Calculated properties

Calculations on the reaction SiH3Me → SiH2Me* + H* (opening one of the surface's Si-Si bonds; SiH3Me = methylsilane) on Cl-passivated Si(100)-2×1 with each dimer atom bonded to one Cl (surface cell area 1.18 nm²) with ωB97M-V//r2SCAN+rVV10 (remark: r2SCAN+rVV10 missed its lab check on barriers; a higher saddle may lie on the way) yield an ETS − EIS, with the adsorbed state as initial state (IS) of 2.33 eV and a ΔE‡ relative to the separated reactants of 2.11 eV.

With HISS + transition-state theory with a kT/h prefactor, we obtain for an O vacancy near the interface of amorphous SiO2 on amorphous InGaZnO4 (1.3 Å into the amorphous InGaZnO4 from interface 1, total charge +2, reaction: H in the O vacancy + H on a nearby anion → the vacancy + H2) (remark: one path at one site in one model; not checked against measurements) a log10 of the ZPE-corrected forward rate constant in s⁻¹ at 125 °C of 5.6, a log10 of the ZPE-corrected forward rate constant in s⁻¹ at 400 °C of 8.8, a log10 kr (s⁻¹, ZPE-corrected, T = 125 °C) of 10.9 and a log10 kr (s⁻¹, ZPE-corrected, T = 400 °C) of 11.9.

Calculations on the aqueous reaction Si(NHSiH3)(OH)2-NHSiH3 + OH⁻ (Si–N scission, SiN_x cluster model) (3 additional explicit H₂O, etchant at 1 mol L⁻¹, associative reaction path) with ωB97M-V/SMD//B3LYP-D4 (remark: this method missed its lab check) yield a reactant-complex free energy at 25 °C, referenced to the free reactants of -13.1 kJ mol⁻¹, a Gibbs free energy change at 25 °C from the separated reactants to transition state 1 (Si-O bond-forming step) of 50.7 kJ mol⁻¹, a Gibbs energy change from the separated reactants to the first intermediate (adduct) at 25 °C of 15.5 kJ mol⁻¹, a G(TS2) − G(separated reactants) for H transfer at 25 °C of 49.5 kJ mol⁻¹, a Gibbs free energy change from the separated reactants to the second intermediate, an adduct, at 25 °C of 33.0 kJ mol⁻¹ and a Gibbs energy of the third activated complex (breaking of the Si-N bond and transfer of H) minus that of the separated reactants at 25 °C of 33.6 kJ mol⁻¹.

With HSE06 + transition-state theory with a kT/h prefactor, we obtain for V_O defect in the interface region of a-Al2O3 on a-InGaZnO4 (1.4 Å into the amorphous Al2O3 from interface 2, total charge +2, reaction: H in the O vacancy + H on a nearby anion → the vacancy + H2) (remark: one path at one site in one model; the end differs between HSE06 and r2SCAN; not checked against measurements) a log10 kr (s⁻¹, ZPE-corrected, T = 125 °C) of 6.0 and a log10 kr (s⁻¹, ZPE-corrected, T = 400 °C) of 9.1.

With transition-state theory on r2SCAN+rVV10 (no better than guessing on published processes), we obtain for the initial uptake of bis(ethylcyclopentadienyl)ruthenium after the inhibitor butylphosphonic acid (100 Pa; a layer with a one-molecule gap in each cell wherever it stays) on bare Ru(0001) surface relative to amorphous Ta2O5 with 4.7 OH nm⁻² (precursor gas at 10 Pa) (remark: this method missed its lab check on sticking probabilities; first steps on ideal surfaces, not a film's selectivity; one patch of a glass that a learned potential made; the slab has a lower form; this approach missed its lab check on selectivity; uptake on Ru(0001) is rough; uptake on Ta2O5 is rough) a log10 of the ratio of the uptake rate on Ru(0001) to that on Ta2O5 at 150 °C of 1.8 and a log10 of the ratio of the uptake rate on Ru(0001) to that on Ta2O5 at 250 °C of 0.2.

With r2SCAN+rVV10//rev-vdW-DF2, we obtain for the reaction Mo(OH)F4* → MoOF4* + H* on Mo(110) (remark: this method puts whole depositions too far uphill) a reaction energy relative to isolated adsorbed species, without coadsorbate interactions of -0.75 eV.

With r2SCAN+rVV10, we obtain for an inhibitor layer of ethanol (bound by EtOH + OH* → C2H5O* + H2O) on OH-terminated amorphous TiO2 (4.1 OH nm⁻²) (surface cell area 1.46 nm²) (remark: this method missed its lab check on layers' densities and losses; one patch of a glass that a learned potential made; sensitive to the site) a full-layer coverage, until sites run out or further molecules gain over 0.6 eV less than the first of 4.1 molecules per nm².

With r2SCAN on r2SCAN+rVV10 geometries, we obtain for a substrate-free HfO2 film 10 cation layers thick, cut parallel to the (110) plane of the monoclinic P21/c crystal (clean slab) (remark: not checked against measurements) a surface energy per unit area (mean of both faces) of 1.67 J m⁻², a relative energy ΔE referenced to monoclinic P21/c bulk of 393.7 meV per cation and a magnitude of the vacuum-level offset between the two faces of 0.00 eV.

Calculations on gaseous SiH2(CF3) (name: dihydrido(trifluoromethyl)silicon) with CCSD(T)//ωB97X-D3(BJ) yield an AEA of 2.24 eV.

Calculations on B20 RhSi (geometry optimized at the r²SCAN level) with HSE06 yield a vF (Fermi-surface average) of 3.71 ×10⁵ m/s.

Calculations on an In atom (neighbours O at 2.03, 2.11, 2.15 and 2.27 Å; H at 1.83 Å; nearest metal Ga at 3.04 Å; 1.83 Å from the defect) at interstitial H (charge -1; as H on metal; nearest metals In at 1.8 Å, In at 2.0 Å, Ga at 2.4 Å, In at 2.9 Å and In at 3.5 Å) in In-Ga-O in the amorphous phase (In:Ga at. ratio 3:1) with HSE06 on r2SCAN geometries (remark: such values missed their lab check, which had only other elements; a learned potential made the glass; usually not the lowest form at this charge; includes a lasting rearrangement of the glass; the sign means little, as η is near 1) yield a QCC C_Q for In-115 of -303 MHz and a quadrupolar asymmetry parameter ηQ of 0.90.

With optB88-vdW//rev-vdW-DF2, we obtain for atomic Cl adsorbed on Ni/Si-terminated NiSi(111) precovered with 1.9 (Cp) per nm² (supercell area of 1.54 nm²) (remark: the same calculation in rev-vdW-DF2 missed its lab check on clean surfaces; the clean surface's cell may differ in width) a change in adsorbate binding energy from the clean surface (positive = weakened, negative = strengthened) of -0.14 eV.

With HSE06 ΔSCF on r2SCAN+rVV10 geometries, we obtain for a Ru atom (in C7H5O2Ru; bonded to 7 C, and to O of the surface) of the adsorbed product of the step O-H* + RuCpEt(CO)2 → O-Ru(C5H5)(CO)2* + C2H6 on hydroxylated α-cristobalite SiO2(101) (single silanols, 4.9 OH/nm²) (adsorbate coverage of 0.61 per nm²) (remark: its lab check passed, but had no case like this; its calibration, in a metal, may not carry over; the product may have lower forms; less sure for a transition metal in a compound) a Ru 3d5/2 binding energy (referenced to the vacuum level of the adsorbate-free surface, calibrated to one measured line) of 288.45 eV.

Calculations on Sb on Zn's site in wurtzite ZnO (space group P63mc) (in its lowest form at each charge) with HSE06 (remark: it may have changed its form; not checked against measurements) yield a Fermi level above EV at which the stable charge state changes between +3 and +1, with -2% biaxial strain in the (001) plane of 1.346 eV and a Fermi level above EV at which the stable charge state changes between +3 and +1, with +2% biaxial strain in the (001) plane of 1.694 eV.

Calculations on hafnium substituted for one titanium atom lying 1.3 Å beneath the aluminum-terminated (110) surface of gamma TiAl (Miller indices refer to the four-atom cell) with rev-vdW-DF2 (remark: this method missed its lab check on pure metals) yield a substitution energy of Hf for Ti relative to bulk Hf and bulk Ti of 0.14 eV and a segregation energy relative to the equivalent site 4.2 Å below the surface (negative if this site is favored) of -0.09 eV.

With RPBE on r2SCAN geometries, we obtain for antimony in place of an zirconium atom in amorphous Zr61Ni39 (arithmetic mean over sites) (remark: not checked against measurements; a learned potential made the glass; only 2 sites gave a value) a substitution energy relative to bulk Sb and bulk Zr of -0.60 eV.

With a collision-limit estimate on PBE0-D3(BJ), we obtain for the gas-phase reaction [In(CF3)3]2 → 2 In(CF3)3 (remark: not checked against measurements; the dimer is a loose pair; at the collision or kT/h limit) an upper-limit estimate of log10(k∞ / s⁻¹) at T = 200 °C of 13.0.

With transition-state theory on HSE06-D3(BJ)//r2SCAN+rVV10, we obtain for the reaction NH2* + triazole → C2H2N3* + NH3 (triazole = 1,2,4-triazole) on amorphous Si3N4 surface with 4.3 NH2 nm⁻² and 4.3 NH nm⁻² (cell footprint 1.16 nm², gas pressure set to 10 Pa) (remark: r2SCAN+rVV10 missed its lab check on sticking probabilities; a lower path may exist; its edge-sharing tetrahedra may be unusually reactive; one patch of a glass that a learned potential made; the slab has a lower form) a log10(r_net / s⁻¹) per site at 150 °C, competing reactions neglected of -5.5, a log10(r_net / s⁻¹) per site at 250 °C, competing reactions neglected of -4.5, a log10(r_net / s⁻¹) per site at 350 °C, competing reactions neglected of -3.9 and a log10(r_net / s⁻¹) per site at 450 °C, competing reactions neglected of -3.4.

Calculations on the gas-phase reaction MoCp2Cl2 → MoCp2Cl + Cl with ωB97M(2)//PBE0-D3(BJ) (remark: not checked against measurements) yield an enthalpy change for the reaction at 298 K of 292.7 kJ mol⁻¹.

Calculations on the asymmetric 45° grain boundary (-2 0 1)/(-9 1 2) in θ-CuAl2 with r2SCAN yield a largest-hole radius (distance to nearest atomic nucleus) of 2.14 Å.

Calculations on the gas-phase ion-pair formation e⁻ + CrO2F → CrOF⁺ + O⁻ + e⁻ with r2SCAN-D4//ωB97X-D3(BJ) (remark: not checked against measurements) yield a thermodynamic threshold energy at 0 K of 13.02 eV.

With ωB97M-V//ωB97X-D3(BJ), we obtain for the gas-phase ligand exchange Cu(acac)2 + SiH3N(CH3)2 → Cu(N(CH3)2)(acac) + SiH3OC(CH3)(CHC(CH3)(O)) (acac: acetylacetonate) (remark: not checked against measurements) a molar reaction enthalpy ΔrH at T = 298 K of 95.1 kJ mol⁻¹, a reaction Gibbs energy ΔrG at 100 °C and 1 bar of 87.8 kJ mol⁻¹, a reaction Gibbs energy ΔrG at 200 °C and 1 bar of 86.1 kJ mol⁻¹, a reaction Gibbs energy ΔrG at 300 °C and 1 bar of 84.4 kJ mol⁻¹ and a reaction Gibbs energy ΔrG at 400 °C and 1 bar of 82.8 kJ mol⁻¹.

Calculations on an O atom (bonded to 3 In and 1 Zn; 3.15 Å from the defect) at interstitial H (charge -1; as a hydroxyl; nearest metals Ga at 2.4 Å, In at 2.5 Å, In at 2.7 Å, In at 2.9 Å and In at 3.1 Å) in amorphous InGaZnO4 with r2SCAN (remark: such values missed their lab check; a learned potential made the glass; metals trap two of the electrons, and in HSE06 such forms are almost never as stable as charge +1; includes a lasting rearrangement of the glass) yield a ¹⁷O quadrupolar coupling constant C_Q of -1.59 MHz and a quadrupolar asymmetry parameter ηQ of 0.55.

Calculations on the reaction AlH(acac)* → AlH* + acac* on Ir(111) (acac: acetylacetonate) with harmonic transition-state theory on r2SCAN+rVV10//rev-vdW-DF2 (remark: the same calculation in rev-vdW-DF2 missed its lab check on barriers; the barrier may be far too high, as the path may not begin at the reactant's lowest pose; DFT didn't follow the whole path) yield a decadic logarithm of the forward rate coefficient in s⁻¹ at 200 °C of -8.5, a decadic logarithm of the forward rate coefficient in s⁻¹ at 300 °C of -4.8, a decadic logarithm of the forward rate coefficient in s⁻¹ at 400 °C of -2.2 and a log10 of the reverse rate constant in s⁻¹ at 300 °C, per site at unit coverages of 10.3.